Computed values

When the reaction Si-OH + HBr → Si-Br + H2O of one molecule with one Si-OH bond in a-SiO₂ (1 OH per 6 Si, Si₃₆O₇₅H₆ supercell) (at one 1.61 Å bond picked for a low transition state, with the attacked Si bonded to 4 O, and the leaving O to 1 H and 1 Si at an angle of 125° to the bond, at the transition state) is calculated with r2SCAN+rVV10 (remark: the glass is a bond-switching model; the highest of 2 saddles), the imaginary frequency ωi of the unstable mode in an otherwise rigid glass is 89 cm⁻¹, the distance of the departing oxygen atom from the attacked silicon atom is 1.97 Å, the distance between the attacked Si and the Br of the molecule is 2.33 Å, the r(Br_mol···H_transferred) is 2.49 Å and the distance between the leaving O and the transferred H is 0.97 Å.

When the reaction Ge-S + NH3 → Ge-NH2 + H-S of one molecule with one Ge-S bond in GeS₂ (amorphous) (TS structure for a 2.21 Å scissile bond chosen as representative, where the attacked germanium has 4 S ligands and the leaving sulfur binds 2 Ge at 99° to the bond) is calculated with r2SCAN+rVV10 (remark: a learned potential made the glass), the imaginary frequency ωi of the unstable mode in an otherwise rigid glass is 716 cm⁻¹, the distance of the departing sulfur atom from the attacked germanium atom is 2.44 Å, the distance between the attacked Ge and the N of the molecule is 1.96 Å, the r(N_mol···H_transferred) is 1.65 Å and the distance between the leaving S and the transferred H is 1.46 Å.

We ran r2SCAN+rVV10 on the reaction Zn-O + H2 → Zn-H + H-O of one molecule with one Zn-O bond in ZnSnO₃ (amorphous) (saddle point, typical Zn–O bond of 1.99 Å (attacked Zn: 4 O, leaving O: 4 Zn at 90°, 109°, 113° to the bond)) (remark: a learned potential made the glass; other bonds change too; reducing the cations instead may be far more favourable; a higher saddle may lie on the way) and found that its imaginary frequency ωi of the unstable mode in an otherwise rigid glass is 498 cm⁻¹, its distance of the departing oxygen atom from the attacked zinc atom is 3.10 Å, its distance of the molecule's attacking hydrogen atom from the attacked zinc atom is 1.77 Å, its attacking hydrogen–transferred hydrogen separation is 0.91 Å and its distance between the leaving O and the transferred H is 1.33 Å.

When the reaction Ti-O + NH3 → Ti-NH2 + H-O of one molecule with one Ti-O bond in SrTiO₃ (amorphous) (at one 1.98 Å bond picked for a low transition state and for a low product, with the attacked Ti bonded to 5 O, and the leaving O to 3 Ti and 1 Sr at angles of 96°, 107° and 156° to the bond, at the transition state) is calculated with r2SCAN+rVV10 (remark: a learned potential made the glass; other bonds change too; the attacked bond doesn't fully break), the imaginary frequency ωi of the unstable mode in an otherwise rigid glass is 764 cm⁻¹, the distance of the departing oxygen atom from the attacked titanium atom is 2.09 Å, the distance between the attacked Ti and the N of the molecule is 2.49 Å, the r(N_mol···H_transferred) is 1.28 Å and the distance between the leaving O and the transferred H is 1.21 Å.